- Pb2AsNbO6 [Amm2]: PBE E_f -1.7 eV per atom
- Hf2MoVO8 [Cmm2]: PBE (remark: doubtful: it includes the strain energy of another functional's geometry) E_f -2.8 eV per atom
- InSc3AlN5 [Cm]: MS2 E_f -1.4 eV per atom
- GaAlNSb [R3m]: PBE E_f 0.1 eV per atom
- HfSiC2 [P-4m2]: PBE E_f 0.0 eV per atom
- KLiPbN2 [P-4m2]: PBEsol (remark: doubtful: it includes the strain energy of another functional's geometry) E_f 0.2 eV per atom
- SiGe5N8 [Pm]: LDA E_f -0.6 eV per atom
- VNbO4 [P-4m2]: optB86b-vdW (remark: doubtful: it includes the strain energy of another functional's geometry) E_f -2.5 eV per atom
- PbZnS2 [I4/mcm]: LDA E_f -0.7 eV per atom
- Al2Sc4InGaN8 [Cmmm]: LDA (remark: doubtful: it includes the strain energy of another functional's geometry) E_f -1.5 eV per atom
- PdNi7Si8 [Cm]: RPBE (remark: doubtful: it includes the strain energy of another functional's geometry) E_f -0.4 eV per atom
- YZn3C2 [P6/mmm]: PBE E_f 0.6 eV per atom
- PrCrNbO6 [C2]: PBE+U E_f -3.0 eV per atom
- Zn2AsBr [R3m]: LDA E_f -0.4 eV per atom
- W2Co2CS [Pmn2_1]: PBEsol (remark: doubtful: it includes the strain energy of another functional's geometry) E_f 0.1 eV per atom
- α-cesium lead tribromide: r2SCAN+D3(BJ) E_f -1.7 eV per atom
- GaAl3O6 [Cm]: PBE E_f -2.5 eV per atom
- MgZn2 [C2/c]: r2SCAN E_f 0.0 eV per atom [experiment: MgZn2 (ε): formation enthalpy -32.7 kJ/mol]
- Rb4PtPdC4 [P-3m1]: PET-OMat-S (machine-learned potential) E_f -0.1 eV per atom
- AlGa3N4 [Pm]: PET-MAD-S 1.6 (machine-learned potential) E_f -0.9 eV per atom
- LiCuVF6 [P321]: PBE+U E_f -2.7 eV per atom
- Bi3InS3Se3 [R3m]: LDA (remark: doubtful: it includes the strain energy of another functional's geometry) E_f -0.5 eV per atom
- BeCdHgSe3 [P3m1]: r2SCAN+SOC E_f -0.5 eV per atom
- LiAlNi4Se8 [F-43m]: SevenNet-l3i5 (machine-learned potential) E_f -0.4 eV per atom
- In2GaAlSb4 [R3m]: PBEsol E_f -0.1 eV per atom
- YCr2B6 [Immm]: SevenNet-l3i5 (machine-learned potential) E_f -0.6 eV per atom
- Ga3As2P [I-4m2]: PBEsol+D3 E_f -0.3 eV per atom
- Hf2SnGeO8 [Cmmm]: PBEsol E_f -2.7 eV per atom
- CdZn3SSe3 [R3m]: revTPSS (remark: doubtful: it includes the strain energy of another functional's geometry) E_f -0.6 eV per atom
- W2NbCN2 [Cm], Cm order with 44% unlike pairs: PBE E_f -0.4 eV per atom
- Cd3SSe2 [P-3m1]: PBEsol E_f -0.5 eV per atom
- WSeTe [P6_3mc]: LDA E_f -0.3 eV per atom